{"compound": "SnSiO4", "space_group": "C2", "system": "(010) biaxial strain, ε = +2%", "method": "DFT-LDA", "electron effective mass [m_0]": 0.61}
{"compound": "BaPbHf2O6", "space_group": "Pmm2", "system": "+2.4% [001] uniaxial strain, lateral dimensions fixed", "method": "SCAN", "electron effective mass [m_0]": 0.99}
{"compound": "Sr2MgB2O6", "space_group": "C2/m", "system": "(010) biaxial strain, ε = +1.5%", "method": "DFT (PBE)", "electron effective mass [m_0]": 0.46}
{"compound": "K2SnGeCl6", "space_group": "Pm", "method": "DFT-LDA", "electron effective mass [m_0]": 1.16}
{"compound": "Sn2AsBr", "space_group": "Pmn21", "system": "+1% biaxial strain in the (010) plane", "method": "DFT-LDA", "remark": "doubtful", "electron effective mass [m_0]": 0.20}
{"compound": "SnSi3C4", "space_group": "Amm2", "system": "+1.6% [100] uniaxial strain, lateral dimensions fixed", "method": "r2SCAN meta-GGA", "electron effective mass [m_0]": 0.29}
{"compound": "PbSc4Te7", "space_group": "P-3m1", "method": "DFT-LDA", "electron effective mass [m_0]": 0.79}
{"compound": "Mg4SnGeSi2O12", "space_group": "P1", "system": "+2% biaxial strain parallel to (100), zero out-of-plane strain", "method": "DFT (PBEsol)", "electron effective mass [m_0]": 0.46}